Simulation summary

| formula | symmetry | functional | EFG Vzz (O) [×10²¹ V/m²] | asymmetry parameter of the electric field gradient at O | magnitude of the O quadrupole coupling constant [MHz] | highest O NQR frequency [MHz] | EFG Vzz (N) [×10²¹ V/m²] | asymmetry parameter of the electric field gradient at N |
|---|---|---|---|---|---|---|---|---|
| monoclinic Hf4ON | P21/c | r²SCAN | 0.92 | 0.83 | 0.572 | 0.156 | -0.53 | 0.72 |